formula & symmetry & system & method & result \\
\hline
Be2SnGeAs4 & I-4 & at 300 K & r2SCAN & lattice thermal conductivity κL 30 W m-1 K-1; isotopically pure lattice thermal conductivity 32 W m-1 K-1; lattice thermal conductivity κL for 100 nm grains 9.7 W m-1 K-1; lattice thermal diffusivity (D_lat) 18 mm²/s; isochoric heat capacity Cv 1.71 MJ/(m³ K); heat-capacity-weighted anharmonic phonon linewidth as a percentage of frequency 0.31 \\
AuCrSe₂ (gold chromium selenide) & R-3m, #166 & - & r2SCAN & E_hull 0.0 meV/atom; E_coh per atom 3.55 eV/atom; theoretical density 7.51 g cm⁻³; heat of formation with spin-orbit effects included -0.547 eV/atom \\